Simulation summary

Compound; Symmetry; System; Method; Remark; Result
WCl5 adsorbate on the silicon-terminated (112) face of tetragonal-phase WSi2; -; -; optB88-vdW//rev-vdW-DF2; the same calculation in rev-vdW-DF2 missed its lab check; "ΔE_ads (negative for stable adsorption) -2.88 eV; formation energy (reference species: W(s), HCl(g), H2(g)) -3.95 eV"
alpha-Al2O3; R-3c; interstitial N; r2SCAN with HSE06 band edges; "a lower state may be missing; such peaks were too low in GaN"; vertical emission energy for radiative electron capture by the 0 state 2.32 eV
initially clean monoclinic HfO2(-111) with 10.7 HF per nm² adsorbed; -; 1.31 nm² cell; r2SCAN+rVV10; "a rebuilt layer, which a real surface needn't reach; from a provisional projection"; "mean H-O ICOHP for added H bonded to 1 O -9.04 eV; ICOBI bond index of the H–O bonds, averaged over added H with O coordination number 1 0.72"
the reaction AlH(N(CH3)2)* → Al(N(CH3)2)* + H* on Al-terminated Al3Ti(110); -; -; r2SCAN+rVV10//rev-vdW-DF2; the same calculation in rev-vdW-DF2 missed its lab check; ETS − EIS, with the adsorbed reactant as initial state 0.82 eV
amorphous SiO2 with 4.1 OH per nm²; -; "reaction MeSO3H → O3SMe* + H* (by O-H scission, opening one of the surface's Si-O bonds; MeSO3H = methanesulfonic acid), 1.45 nm² cell, gas at 10 Pa"; transition-state theory on optB88-vdW//r2SCAN+rVV10; "r2SCAN+rVV10 missed its lab check on sticking probabilities; a lower path may exist; one patch of a glass that a learned potential made; the slab has a lower form; with estimated vibrations"; base-10 logarithm of the unimolecular rate constant from the adsorbed state in s⁻¹ at 250 °C -1.5
monoclinic zirconia; P21/c, #14; As at the Zr position (As_Zr), charge -2, spin 1/2, about C1 symmetry, nucleus: O with 3 Zr at 2.05 to 2.16 Å, 2.42 Å from the atom with the most spin; r2SCAN on HSE06 geometries; this charge is never the stable one; spin density integrated over the atom's Voronoi cell 0.041 electrons
Mo (molybdenum); Im-3m, #229; Mo-site Mg at an edge dislocation with b ∥ ⟨100⟩, Burgers vector ⟨100⟩, line along ⟨011⟩, glide plane (011), one defect per 8.9 Å of line; DFT (PBEsol); -; "shortest interatomic distance to Mg at the core 2.64 Å; Löwdin charge on Mg at the dislocation core 1.12 e; distance from the dislocation core center to the most stable site 1.3 Å; excess Voronoi cell volume at its preferred segregation site in the solute-free core 23.7 %"
gaseous In(allyl); -; name: (allyl)indium; ωB97X-D3(BJ); a structure keeps a stray imaginary mode; "In Hirshfeld charge 0.28 e; q_Hirshfeld(allyl) -0.28 e"
V_O with added H near the a-HfO2/a-InGa3Zn2O8 interface; -; 0.7 Å into the amorphous InGa3Zn2O8 from interface 1; HSE06 hybrid DFT; "one site in one model; the passivant doesn't stay bonded at the defect; its depth differs with its charge"; "net spin magnetic moment in charge state +3 0.00 μB; nearest-neighbor distance of the H atom, to O, charge state +3 0.971 Å; IAO atomic charge of H for the defect in charge state +3 0.38 e"
reaction Ir(Me-amd)(CO)2* → Ir(CH3NC(CH3)NCH2)(CO)2* + H* on Al/Ir-terminated IrAl(110); -; Me-amd: N,N'-dimethylacetamidinate; RPBE//rev-vdW-DF2; -; "ETS − EIS, with the adsorbed reactant as initial state 0.54 eV; TS energy vs. gas-phase reactant -0.39 eV"
amorphous InGaZnO4 (cooled at 270 K/ps); -; "O atom (bonded to 2 Ga and 2 Zn; 2.52 Å from the defect) at interstitial H (charge -1; as H on metal; nearest metals Ga at 1.7 Å, In at 2.3 Å, Ga at 2.5 Å, Ga at 2.6 Å and Zn at 3.1 Å)"; r2SCAN meta-GGA; "such values missed their lab check; a learned potential made the glass; usually not the lowest form at this charge"; "C_Q(¹⁷O) 3.75 MHz; EFG asymmetry parameter η 0.88"
single Rh_Si defect 0.5 Å beneath the Si-terminated t-MoSi2(112) surface; -; -; BEEF-vdW on rescaled rev-vdW-DF2 geometries; "the same calculation in rev-vdW-DF2 missed its lab check on pure metals; metastable, as a structure with a displaced host atom lies lower"; "substitution energy of Rh for Si relative to bulk Rh and bulk Si 0.01 eV; ΔE_seg (this site minus the equivalent site at 4.4 Å depth) -2.36 eV"
hydrogen interstitial defect in amorphous In-Ga-Zn oxide of metal composition In:Ga:Zn = 1:3:2; -; mean over sites; DD-PBE0; "a learned potential made the glass; not checked against measurements; in r2SCAN it would probably ionise first at some sites; a larger cell would probably lower r2SCAN's barrier at some sites"; lowest Eb, metal-bound H → OH, single hop, charge -1 1.14 eV
the gas-phase dissociative ionization e⁻ + SnH2Me2 → SnH2Me + CH3⁺ + 2 e⁻; -; -; ωB97M-V//ωB97X-D3(BJ); not checked against measurements; minimum energy thermochemically required for the reaction at 0 K 12.69 eV
vacancy-compensated Pb-doped Pca2₁ HfO2, Pb on 6.25% of cation sites and vacancies on 3.12% of O sites; -; stress-free, one quasi-random Hf30Pb2O62 cell, uniform polarization reversal with the polar and spacer layers swapping roles; r2SCAN+rVV10; "this method missed its lab check; real films switch at far lower fields"; "intrinsic switching field from the maximum slope of the energy path, forward 13.5 MV/cm; intrinsic coercive field for backward switching, from the steepest slope of the energy path 6.0 MV/cm"
gaseous Rh(hfac)⁺; -; doublet, cation of: (hexafluoroacetylacetonato)rhodium; ωB97X-D3(BJ); -; "Rh Hirshfeld charge 0.86 e; Hirshfeld charge on the hexafluoroacetylacetonato ligand 0.14 e; Hirshfeld spin population ρ_spin(Rh) 0.99; Hirshfeld spin population on the hexafluoroacetylacetonato ligand 0.01"
gas-phase EI fragmentation TaOCl3 + e⁻ → [TaCl3]⁺ + O + 2e⁻; -; -; PBE0-D3(BJ)//ωB97X-D3(BJ); not checked against measurements; minimum energy thermochemically required for the reaction at 0 K 15.51 eV
Si-terminated NiSi2(111) slab with adsorbed cyclo[C(CH2CH3)(SiH)CHCHCHCH]; -; -; rev-vdW-DF2; -; "shortest Si–Ni bond length between adsorbate and surface 2.35 Å; minimum Si-Si bond length between adsorbate and surface 2.39 Å; shortest C–Si bond length between adsorbate and surface 1.97 Å; longest C-C bond length in the adsorbate 1.59 Å; r(C–Si) within the adsorbate 1.94 Å; r(Si–H) within the adsorbate 1.50 Å"
individual Ir atom on the (100) surface of Cu; -; -; transition-state theory on r2SCAN+rVV10; "this method missed its lab check on barriers; the prefactor is assumed, and may be tenfold off"; "atomic exchange rate per path, adatom with surface atom, at 25 °C 4.7 s⁻¹; atomic exchange rate per path, adatom with surface atom, at 100 °C 1100 s⁻¹; atomic exchange rate per path, adatom with surface atom, at 250 °C 570000 s⁻¹; atomic exchange rate per path, adatom with surface atom, at 400 °C 1.8e+07 s⁻¹"
MeOH adsorbed on Si(111), with one CH3 on each top Si atom; -; coverage 0.87 per nm², intact; r2SCAN+rVV10; not checked against measurements; binding energy to the surface (negative if bound) -0.20 eV
β-Si3N4(0001) with 6.0 NH2 and 6.0 NH per nm²; -; "band of the Si-C stretch of CH2 bonded to C and Si (mixed with the skeletal bend at Si bonded to C, two Cl and N; 2 modes per cell) at the reacting site after the step N-H* + Si(nPr)Cl3 → N-Si(nPr)Cl2* + HCl, 1.5 nm² cell"; DFT (PBEsol); "not checked against measurements; the product may have lower forms; rough, from few k-points"; per-cell infrared absorption intensity summed over x and y in the surface plane 130 km/mol
gas-phase dissociative electron attachment e⁻ + ZnH(OiPr) → Zn(OiPr)⁻ + H; -; -; B2GP-PLYP-D3(BJ)//ωB97X-D3(BJ); not checked against measurements; minimum energy thermochemically required for the reaction at 0 K 1.68 eV
I_Si defect in the topmost plane of the Si-terminated (111) surface of CoSi2; -; I relaxes off the site; RPBE on rescaled rev-vdW-DF2 geometries; "the same calculation in rev-vdW-DF2 missed its lab check on pure metals; the thin clean slab is slightly more stable with its upper planes slid"; "substitution energy ΔE_sub (I source: HI gas minus 0.5 H2, Si sink: solid Si) -0.23 eV; ΔE_seg (this site minus the equivalent site at 6.1 Å depth) -4.19 eV"
NbP (niobium phosphide); I41md, #109; freestanding 0.67 nm thick membrane with (100) surface orientation, made, 4 atomic layers; PBEsol on rescaled r2SCAN geometries; this method missed its lab check on elements' work functions; work function 4.70 eV